Task: estimate the r2SCAN+U result for the (11$\bar{1}$) facet of Cs$_2$NaCoF$_6$ (C2/m, monoclinic) (top layer Cs, then F).
Answer: height of occupied surface states above the valence-band maximum (VBM) 0.10 eV and isotropic surface stress f (tensile positive) 0.0 N/m

Task: estimate the r2SCAN+U result for the (11$\bar{2}$0) facet of rhombohedral lanthanum nickel manganese oxide (top layer O, then O and O).
Answer: height of occupied surface states above the valence-band maximum (VBM) 0.11 eV, energy separation of unfilled surface states below the conduction-band bottom 0.41 eV and isotropic surface stress f (tensile positive) 1.1 N/m

Task: estimate the r2SCAN result for the (001) facet of FeRuO$_4$ (P2$_1$/c, monoclinic) (top layer O, then O and FeRu).
Answer: height of occupied surface states above the valence-band maximum (VBM) 0.11 eV and isotropic surface stress f (tensile positive) 1.4 N/m

Q: What does r2SCAN give for the (100) facet of Sr$_2$ZnO$_3$ (Pnma, orthorhombic) (top layer O, then Sr)?
A: The height of occupied surface states above the valence-band maximum (VBM) is 1.23 eV, the energy separation of unfilled surface states below the conduction-band bottom is 0.33 eV and the isotropic surface stress f (tensile positive) is 0.4 N/m.